triclinic AsN4O4Sb3 [P1] / r2SCAN / mean bond length at the As site for 4-fold coordination: 1.749 Å
orthorhombic AsCdCs2MgP [I212121] / HSE06 / mean bond length at the As site for 4-fold coordination: 2.776 Å
monoclinic As3Be2Ge2P [C2] / r2SCAN / mean bond length at the As site for 4-fold coordination: 2.341 Å
Cd2Sn2As3Sb [C2] / r2SCAN / mean bond length at the As site for 4-fold coordination: 2.654 Å
monoclinic AlAs4B3 [Cm] / r2SCAN / mean bond length at the As site for 4-fold coordination: 2.183 Å
orthorhombic AsInO4 [Cmcm] / r2SCAN (remark: doubtful: two programs disagree under PBEsol) / mean bond length at the As site for 4-fold coordination: 1.700 Å
trigonal AsO8PTl6 [P3] / r2SCAN (remark: doubtful: two programs disagree under PBEsol) / mean bond length at the As site for 4-fold coordination: 1.698 Å
orthorhombic AsGa3N2 [Cmc21] / r2SCAN / mean bond length at the As site for 4-fold coordination: 2.406 Å
monoclinic AlAs3Ga3N [Pm] / r2SCAN / mean bond length at the As site for 4-fold coordination: 2.423 Å
Ga6P3Sb2As [Cm] / HSE06 / mean bond length at the As site for 4-fold coordination: 2.467 Å / mean bond length at the Sb site for 4-fold coordination: 2.609 Å
monoclinic As2In6PSb3 [C2] / r2SCAN / mean bond length at the As site for 4-fold coordination: 2.661 Å / mean bond length at the Sb site for 4-fold coordination: 2.818 Å
triclinic Al2As2GaSb [P1] / HSE06 / mean bond length at the As site for 4-fold coordination: 2.479 Å
monoclinic Al3AsIn3N4Sb [Cm] / r2SCAN / mean bond length at the As site for 4-fold coordination: 2.611 Å / mean bond length at the N site for 4-fold coordination: 2.057 Å
monoclinic AsGa4In2N4Sb [C2] / r2SCAN / mean bond length at the As site for 4-fold coordination: 2.822 Å / mean bond length at the Sb site for 4-fold coordination: 2.927 Å
monoclinic Al2As3GaInSb [Cm] / r2SCAN / mean bond length at the As site for 4-fold coordination: 2.519 Å / mean bond length at the Sb site for 4-fold coordination: 2.675 Å
Al7P4SbAs2 [P1] / r2SCAN / mean bond length at the As site for 4-fold coordination: 2.457 Å
orthorhombic AsGe2PRu4Sr2 [Amm2] / r2SCAN / mean bond length at the As site for 4-fold coordination: 2.429 Å
orthorhombic As3Be4PRa2 [Amm2] / HSE06 / mean bond length at the As site for 4-fold coordination: 2.342 Å
monoclinic As3SbSi2Zn2 [C2] / r2SCAN / mean bond length at the As site for 4-fold coordination: 2.424 Å / mean bond length at the Sb site for 4-fold coordination: 2.574 Å
monoclinic As2BaO8Zr [C2/m] / HSE06 / mean bond length at the As site for 4-fold coordination: 1.679 Å
In2Ga2SbAs3 [C2] / r2SCAN / mean bond length at the As site for 4-fold coordination: 2.566 Å / mean bond length at the Sb site for 4-fold coordination: 2.708 Å
monoclinic Al3AsCd3Sb2Se3 [Cm] / r2SCAN / mean bond length at the As site for 4-fold coordination: 2.514 Å / mean bond length at the Sb site for 4-fold coordination: 2.687 Å
orthorhombic As3AuIn4Sb2 [Imm2] / r2SCAN / mean bond length at the As site for 4-fold coordination: 2.634 Å
monoclinic As3BiHg2Sn2 [C2] / r2SCAN / mean bond length at the As site for 4-fold coordination: 2.675 Å / mean bond length at the Bi site for 4-fold coordination: 2.911 Å